First-principles data

- Mn₃Ru₄V [Pmmm, no. 47]: r²SCAN total magnetic moment per atom 1.29 μB/atom
- NbPt₉V₂ [P4/mmm, no. 123]: r²SCAN total magnetic moment per atom 0.30 μB/atom
- La₅Zn [C2/m, no. 12]: r²SCAN total magnetic moment per atom 0.00 μB/atom
- Na3LaMn3O3(AsO4)3 [P63/m]: r2SCAN+U total magnetic moment per atom 0.48 μB/atom
- BiEu₃Hf₄O₁₄ [R3̄m, no. 166]: r²SCAN total magnetic moment per atom 0.82 μB/atom
- MgScZr₄ [P2₁/m, no. 11]: r²SCAN total magnetic moment per atom 0.00 μB/atom
- C₂₂H₂₂Cl₂CuN₂O₈S₂ [P1̄, no. 2]: r2SCAN+rVV10 total magnetic moment per atom 0.02 μB/atom
- CuF₄K₂ [Cmce, no. 64]: r²SCAN total magnetic moment per atom 0.14 μB/atom
- Bi₂F₂OSr₂Ti₂ [I4/mmm, no. 139]: r²SCAN total magnetic moment per atom 0.00 μB/atom
- CaF₈LaNa₂ [Pmmm, no. 47]: r²SCAN total magnetic moment per atom 0.08 μB/atom
- V3Co3Pt2 [Pmmm]: r²SCAN total magnetic moment per atom 0.29 μB/atom
- AuPuRbTe₃ [Cmcm, no. 63]: r2SCAN+rVV10 total magnetic moment per atom 0.00 μB/atom